Relaxed structures from a DFT study of Al(C2H5)F2 adsorbed on Al/Ru-terminated RuAl(110)

They can include metastable forms and reference structures, such as a clean host or a free molecule. Learned potentials proposed many of the starting structures, and made any amorphous part.

A slab (Al33C2F2H5Ru32), relaxed in rev-vdW-DF2 with the first 32 atoms held:
74
Lattice="10.3674 0 0 -3.4558 9.7744 0 0 0 22.5" pbc="T T F"
Ru 0.864 1.222 6
Al 3.456 1.222 6
Ru 6.048 1.222 6
Al 8.639 1.222 6
Al 0 3.665 6
Ru 2.592 3.665 6
Al 5.184 3.665 6
Ru 7.776 3.665 6
Ru -0.864 6.109 6
Al 1.728 6.109 6
Ru 4.32 6.109 6
Al 6.912 6.109 6
Al -1.728 8.553 6
Ru 0.864 8.553 6
Al 3.456 8.553 6
Ru 6.048 8.553 6
Al 0 0 8.116
Ru 2.592 0 8.116
Al 5.184 0 8.116
Ru 7.776 0 8.116
Ru -0.864 2.444 8.116
Al 1.728 2.444 8.116
Ru 4.32 2.444 8.116
Al 6.912 2.444 8.116
Al -1.728 4.887 8.116
Ru 0.864 4.887 8.116
Al 3.456 4.887 8.116
Ru 6.048 4.887 8.116
Ru -2.592 7.331 8.116
Al 0 7.331 8.116
Ru 2.592 7.331 8.116
Al 5.184 7.331 8.116
Ru 0.879 1.218 10.207
Al 3.475 1.229 10.207
Ru 6.067 1.213 10.211
Al 8.654 1.242 10.216
Al -0.019 3.643 10.167
Ru 2.586 3.666 10.21
Al 5.177 3.65 10.204
Ru 7.763 3.676 10.207
Ru -0.844 6.112 10.249
Al 1.751 6.135 10.25
Ru 4.325 6.099 10.215
Al 6.918 6.121 10.206
Al -1.736 8.544 10.193
Ru 0.851 8.54 10.242
Al 3.437 8.528 10.223
Ru 6.035 8.568 10.203
Ru 2.557 0.008 12.265
Al 5.159 -0.001 12.318
Ru 7.774 0.016 12.268
Al 10.334 0.046 12.344
Al 6.939 2.442 12.346
Ru -0.832 2.51 12.309
Ru 4.344 2.451 12.309
Ru 0.831 4.826 12.268
Al 3.433 4.887 12.326
Ru 6.033 4.869 12.28
Al 8.592 4.919 12.34
Al 5.205 7.324 12.311
Ru 7.748 7.381 12.283
Al 1.763 2.43 12.351
Ru 2.665 7.346 12.49
Al -0.015 7.35 12.462
Al 1.518 6.183 14.371
F -0.002 7.162 14.436
H 3.248 8.742 14.626
C 3.023 7.679 14.799
H 5.154 7.194 14.96
C 4.21 6.999 15.496
H 2.194 7.783 15.541
H 4.1 5.906 15.566
F 1.621 5.208 15.725
H 4.333 7.383 16.523

A slab (Al33C2F2H5Ru32), relaxed in rev-vdW-DF2 with the first 32 atoms held:
74
Lattice="10.3674 0 0 -3.4558 9.7744 0 0 0 22.5" pbc="T T F"
Ru 0.864 1.222 6
Al 3.456 1.222 6
Ru 6.048 1.222 6
Al 8.639 1.222 6
Al 0 3.665 6
Ru 2.592 3.665 6
Al 5.184 3.665 6
Ru 7.776 3.665 6
Ru -0.864 6.109 6
Al 1.728 6.109 6
Ru 4.32 6.109 6
Al 6.912 6.109 6
Al -1.728 8.553 6
Ru 0.864 8.553 6
Al 3.456 8.553 6
Ru 6.048 8.553 6
Al 0 0 8.116
Ru 2.592 0 8.116
Al 5.184 0 8.116
Ru 7.776 0 8.116
Ru -0.864 2.444 8.116
Al 1.728 2.444 8.116
Ru 4.32 2.444 8.116
Al 6.912 2.444 8.116
Al -1.728 4.887 8.116
Ru 0.864 4.887 8.116
Al 3.456 4.887 8.116
Ru 6.048 4.887 8.116
Ru -2.592 7.331 8.116
Al 0 7.331 8.116
Ru 2.592 7.331 8.116
Al 5.184 7.331 8.116
Ru 0.845 1.208 10.239
Al 3.45 1.233 10.205
Ru 6.045 1.221 10.21
Al 8.649 1.242 10.244
Al -0.009 3.653 10.235
Ru 2.579 3.676 10.212
Al 5.175 3.663 10.198
Ru 7.772 3.66 10.215
Ru -0.847 6.104 10.206
Al 1.734 6.118 10.232
Ru 4.327 6.109 10.206
Al 6.917 6.112 10.206
Al -1.727 8.547 10.191
Al 3.446 8.534 10.161
Ru 0.863 8.56 10.209
Ru 6.051 8.568 10.252
Al 1.743 2.405 12.298
Al 6.924 2.419 12.327
Ru 4.323 2.474 12.293
Ru 0.857 4.877 12.327
Al 3.432 4.922 12.332
Ru 6.028 4.86 12.285
Al 8.604 4.918 12.304
Ru -2.542 7.334 12.276
Al 0.058 7.31 12.342
Al 5.235 7.294 12.346
Ru 2.655 7.406 12.301
Ru -0.849 9.741 12.272
Ru 4.274 9.721 12.272
Al 5.154 0.037 12.353
Al 0.022 0.002 12.473
Ru -0.864 2.529 12.499
Al 8.748 1.044 14.345
H 0.687 4.877 14.285
F 6.735 9.754 14.482
C -0.633 3.101 14.705
H 1.545 3.388 14.901
H 8.844 3.689 14.977
C 0.608 3.956 14.955
H -0.567 2.353 15.534
F 7.826 0.999 15.738
H 0.574 4.44 15.95

A slab (Al33C2F2H5Ru32), relaxed in rev-vdW-DF2 with the first 32 atoms held:
74
Lattice="10.3674 0 0 -3.4558 9.7744 0 0 0 22.5" pbc="T T F"
Ru 0.864 1.222 6
Al 3.456 1.222 6
Ru 6.048 1.222 6
Al 8.639 1.222 6
Al 0 3.665 6
Ru 2.592 3.665 6
Al 5.184 3.665 6
Ru 7.776 3.665 6
Ru -0.864 6.109 6
Al 1.728 6.109 6
Ru 4.32 6.109 6
Al 6.912 6.109 6
Al -1.728 8.553 6
Ru 0.864 8.553 6
Al 3.456 8.553 6
Ru 6.048 8.553 6
Al 0 0 8.116
Ru 2.592 0 8.116
Al 5.184 0 8.116
Ru 7.776 0 8.116
Ru -0.864 2.444 8.116
Al 1.728 2.444 8.116
Ru 4.32 2.444 8.116
Al 6.912 2.444 8.116
Al -1.728 4.887 8.116
Ru 0.864 4.887 8.116
Al 3.456 4.887 8.116
Ru 6.048 4.887 8.116
Ru -2.592 7.331 8.116
Al 0 7.331 8.116
Ru 2.592 7.331 8.116
Al 5.184 7.331 8.116
Al 3.473 1.238 10.243
Ru 6.044 1.216 10.216
Al 8.641 1.228 10.206
Ru 2.585 3.643 10.239
Al -0.005 3.664 10.19
Al 5.175 3.651 10.235
Ru 7.765 3.68 10.206
Ru -0.856 6.11 10.209
Al 1.742 6.108 10.205
Ru 4.335 6.1 10.212
Al 6.919 6.119 10.232
Al -1.742 8.536 10.161
Al 3.456 8.543 10.198
Ru 0.864 8.551 10.211
Ru 6.045 8.56 10.206
Ru 0.878 1.229 10.253
Al 5.157 0.003 12.328
Al 10.315 0.035 12.347
Al 6.954 2.42 12.304
Ru -0.876 2.492 12.277
Ru 0.828 4.89 12.272
Al 3.415 4.888 12.298
Ru 6.041 4.876 12.325
Al 8.601 4.935 12.342
Ru 2.62 7.343 12.293
Al 5.224 7.319 12.333
Ru -2.542 7.415 12.302
Ru -0.899 9.715 12.272
Ru 4.302 9.746 12.284
Al 0.044 7.315 12.352
Al 1.725 2.466 12.472
Ru 4.402 2.471 12.501
Al 3.253 1.266 14.346
H 6.088 4.718 14.284
F 1.773 2.278 14.484
C 4.867 2.872 14.706
H 4.399 5.018 14.909
H 5.721 2.232 14.975
C 5.252 4.329 14.959
H 4.141 2.68 15.536
F 3.506 0.378 15.738
H 5.723 4.459 15.951

A slab (Al33C2F2H5Ru32), relaxed in rev-vdW-DF2 with the first 32 atoms held:
74
Lattice="10.3674 0 0 -3.4558 9.7744 0 0 0 22.5" pbc="T T F"
Ru 0.864 1.222 6
Al 3.456 1.222 6
Ru 6.048 1.222 6
Al 8.639 1.222 6
Al 0 3.665 6
Ru 2.592 3.665 6
Al 5.184 3.665 6
Ru 7.776 3.665 6
Ru -0.864 6.109 6
Al 1.728 6.109 6
Ru 4.32 6.109 6
Al 6.912 6.109 6
Al -1.728 8.553 6
Ru 0.864 8.553 6
Al 3.456 8.553 6
Ru 6.048 8.553 6
Al 0 0 8.116
Ru 2.592 0 8.116
Al 5.184 0 8.116
Ru 7.776 0 8.116
Ru -0.864 2.444 8.116
Al 1.728 2.444 8.116
Ru 4.32 2.444 8.116
Al 6.912 2.444 8.116
Al -1.728 4.887 8.116
Ru 0.864 4.887 8.116
Al 3.456 4.887 8.116
Ru 6.048 4.887 8.116
Ru -2.592 7.331 8.116
Al 0 7.331 8.116
Ru 2.592 7.331 8.116
Al 5.184 7.331 8.116
Ru 0.866 1.223 10.21
Al 3.461 1.21 10.205
Ru 6.066 1.236 10.239
Al 8.629 1.201 10.243
Al 0.01 3.685 10.16
Ru 2.592 3.658 10.209
Al 5.183 3.671 10.19
Ru -0.872 6.109 10.206
Al 1.721 6.099 10.232
Ru 4.302 6.115 10.206
Al 6.906 6.106 10.206
Ru 0.877 8.541 10.212
Al -1.719 8.556 10.198
Al 3.465 8.566 10.235
Ru 6.052 8.558 10.216
Ru 7.772 3.65 10.253
Al 5.169 0.038 12.299
Al 10.355 0.025 12.327
Ru -0.819 2.498 12.271
Ru 4.306 2.477 12.272
Ru 0.8 4.811 12.302
Al 3.397 4.907 12.342
Ru 5.996 4.883 12.276
Al 8.587 4.925 12.347
Al 0.024 7.296 12.332
Ru 2.599 7.341 12.326
Al 5.218 7.3 12.304
Ru -2.572 7.358 12.284
Ru -0.867 9.743 12.293
Al 1.758 2.407 12.352
Al 6.89 2.442 12.474
Ru 4.32 9.689 12.5
Al 8.533 1.401 14.346
H 2.768 7.343 14.283
F 7.089 2.463 14.483
C 4.09 9.117 14.704
H 1.913 8.833 14.904
C 2.849 8.263 14.955
H 4.981 8.529 14.976
H 7.479 0.092 15.533
F 9.457 1.447 15.737
H 2.885 7.777 15.949
